Crystal & Symmetry & System & Theory & Shortest He-Sc distance [Å] & Shortest He-Al distance [Å] & Distance of He from the nearest ideal Sc site [Å] & Length of He's hop [Å] \\
\hline
ScAl & Pm-3m & He migration by the interstitial mechanism, at the highest saddle for diffusion in three dimensions, He next to 1 Sc and 1 Al & r²SCAN & 1.78 & 2.27 & 1.36 & 2.38 \\